Within DFT (PBEsol), a random distribution of Mo on the Ru sublattice of Ru [P6₃/mmc] (12.0 per 100 lattice sites) is found to have a minimum Mo–Mo nearest-neighbor distance of 2.64 Å, a shortest Mo–Ru distance of 2.58 Å and a minimum Ru–Ru nearest-neighbor distance of 2.60 Å.